First-principles data

When WSeTe [P-6m2] (+3% biaxial strain in the (0001) plane) is calculated with rev-vdW-DF2, the V/N is 24.0 Å³ per atom.
When Li8HfO6 [R-3] (at 12 GPa) is calculated with PW91, the calculated energy band gap is 5.67 eV.
We ran PBE+U on SrCoSn2O6 [C2/c] and found that its a-axis length is 10.84 Å, its unit-cell edge length b is 9.285 Å, its unit-cell edge length c is 5.495 Å and its angle β between the conventional lattice vectors a and c is 95.10 deg.
When VNbO4 [Cmmm] is calculated with PBEsol+U, the magnetic moment per atom is 0.33 μ_B/atom.
When MgHg4SSe4 [Imm2] is calculated with PET-MAD-S 1.6+D3(BJ) (machine-learned potential), the formation energy from the elements is -0.51 eV per atom.
We ran vdW-DF-C09 on Ba2SnTiO6 [Fm-3m] and found that its V/N is 13.4 Å³ per atom.
We ran MACE-MPA-0 (machine-learned potential) on YScNi2Ga10 [Pmmm] and found that its V/N is 17.1 Å³ per atom.
When SiGe [R-3m] is calculated with GFN1-xTB (tight binding), the V/N is 23.2 Å³ per atom.
We ran PET-OMat-S (machine-learned potential) on Ni4GeSi [P-6m2] and found that its formation energy from the elements is -0.38 eV per atom.
When Hf2SnGeO8 [Cmmm] ((001) biaxial strain, ε = +0.5%) is calculated with HSE06@PBE, the calculated direct gap Eg,dir is 3.771 eV.
We ran MACE-MPA-0 (machine-learned potential) on GeSi4C [P3m1] (remark: without LO-TO splitting) and found that its highest optical phonon frequency at Γ is 652 cm⁻¹.
We ran PBEsol on Sr2SbCl [P3m1] (remark: without LO-TO splitting) and found that its highest optical phonon frequency at Γ is 178 cm⁻¹.